{"formula": "a-InGaO (In:Ga = 1:5)", "case": "O atom (bonded to 1 In and 2 Ga; 2.89 Å from the defect) at an O vacancy holding one H (charge -1; as H on metal; the missing O was bonded to 3 Ga; nearest metals Ga at 1.8 Å, Ga at 1.8 Å, Ga at 2.0 Å, Ga at 3.3 Å and Ga at 3.6 Å)", "xc": "HSE06 on r2SCAN geometries", "remark": "such values missed their lab check; a learned potential made the glass; metals trap two of the electrons, and in HSE06 such forms are almost never as stable as charge +1", "¹⁷O quadrupole coupling constant (C_Q) [MHz]": 4.68}
{"formula": "interstitial H in amorphous In-Sc oxide (In:Sc = 5:1)", "case": "charge -1, as a hydroxyl whose O is bonded to In at 2.13 Å, In at 2.28 Å, with the next O 2.05 Å from H", "xc": "r²SCAN", "remark": "a learned potential made the glass; this method's wavenumbers just missed their lab check", "ω(O-H), harmonic stretch [cm⁻¹]": 3652, "length of the O–H bond [Å]": 0.969, "net Bader charge of H [e]": 0.55}
{"formula": "InAlP2", "sg": "P-4m2", "case": "Ir on In's site", "xc": "HSE06", "remark": "spin-orbit coupling matters here, and is left out; less sure for a partly filled d or f shell", "(0/1+) level relative to the valence band maximum [eV]": 0.71, "(0/1+) level's depth below the conduction band minimum [eV]": 1.56, "(1-/0) level relative to the valence band maximum [eV]": 1.34, "(1-/0) level's depth below the conduction band minimum [eV]": 0.93}
{"formula": "amorphous Al2O3 film on amorphous InGaZn4O7", "case": "Al atom (bonded to 4 O at 1.70 to 1.80 Å; 2.7 Å from the defect's centre; 1.4 Å into the amorphous InGaZn4O7 from the interface) at an O vacancy with added N (charge +2; spin moment 1 μB; 0.6 Å into the amorphous InGaZn4O7 from the interface) in a stack", "xc": "PBEsol ΔSCF on HSE06 geometries", "remark": "atoms' shifts narrowly missed their lab check; one small model of the interface; the mean of any spin-split line; includes a wider rearrangement of the stack; the frozen core made Al's shifts 12% off in test molecules; includes this model's interface dipole", "core-level shift (CLS) of Al 2p from its mean binding energy inside the pristine (defect-free) amorphous Al2O3 [eV]": 0.24}
{"formula": "anatase TiO2", "sg": "I41/amd", "case": "N on O's site, net spin 2 μB at charge +3 and 1 μB at charge +2, in a metastable form at charge +2", "xc": "DD-r2SCAN", "remark": "one charge is never the lowest (negative U); one vibration describes it poorly; from an extrapolated curve; such barriers missed their lab check, and real ones can be far lower", "classical activation energy for electron capture at charge +3, from the CC diagram [eV]": 0.01}
{"formula": "TiC", "sg": "Fm-3m, #225", "case": "N bound to the C vacancy, N next to 6 Ti, including the vacancy's formation, N taken from NH3 with release of H2, removed C referred to the pure element", "xc": "r²SCAN", "remark": "not checked against measurements", "energy of solution ΔE_sol (ZPE not included) [eV]": -1.23, "ZPE-corrected solution energy [eV]": -1.66}
{"formula": "initial complex of TaH2I3 with AlH3 on the gas-phase ligand-exchange pathway to TaH3I2 + AlH2I", "case": "singlet", "xc": "r2SCAN-D4//ωB97X-D3(BJ)", "remark": "not checked against measurements", "enthalpy relative to the separated reactants at 298 K [kJ/mol]": -137.0}
{"formula": "Al at the coincidence interface of Ir(111) with Al-terminated α-Al2O3(0001)", "case": "most stable interstitial site, one solute atom per 0.77 nm², matched at 3:1 surface cells, rotated by 30°, Al2O3 strained by -1.1% and -1.1%", "xc": "r²SCAN", "remark": "not checked against measurements; an idealized interface, with no sites tried inside the Al2O3; the cell's two interfaces act on each other across the thin layer", "segregation energy relative to a substitutional site in bulk Ir (negative = favorable segregation) [eV]": -0.96}
{"formula": "H_i near the amorphous-SiO2/β-Ga2O3(-201) heterointerface", "case": "5.2 Å into the β-Ga2O3 from interface 2, bonded to 1 O at charge +1, bonded to 2 Ga at charge -1, Fermi level at the VBM of β-Ga2O3, against H2 molecules", "xc": "r²SCAN", "remark": "one site in one model; its depth differs with its charge; not checked against measurements", "formation energy of the defect with charge q = +1 [eV]": -1.92}
{"formula": "gaseous Sn(OOH)Cl", "xc": "ωB97X-D3(BJ)", "dipole moment [D]": 2.14}
{"formula": "α-Al2O3", "case": "Te substitutional on O, net spin 1 μB at charge +1 and 0 μB at charge 0", "xc": "DD-r2SCAN", "remark": "such values missed their lab check", "vertical emission energy for radiative electron capture at charge state +1 [eV]": 3.95, "vertical photoionization energy for electron emission from charge state 0 [eV]": 6.80, "vertical transition energy for radiative hole capture, initial charge state 0 [eV]": 3.35, "vertical photoionization energy for hole emission from charge state +1 [eV]": 6.20}
{"formula": "N interstitial in an amorphous ZrO2 stack sandwiched between TiN(001) electrodes, with 5.2 more O atoms per nm²", "case": "0.9 Å from the electrode's outer plane at interface 1, 8.6×10¹³ per cm²", "xc": "r²SCAN", "remark": "one site in one model; not checked against measurements", "E_form (EF = electrode Fermi level, μ referenced to molecular N2) [eV]": 1.92}